Calculations on a C vacancy near the SiO₂/4H-SiC(11̄00) interface (2.0 Å into the 4H-SiC from interface 1, at a site bonded to 4 Si) with r²SCAN (remark: one site in one model; the same calculation in HSE06 missed its lab check) yield an E(0/-2) − EV in terms of the 4H-SiC valence band edge of 2.48 eV.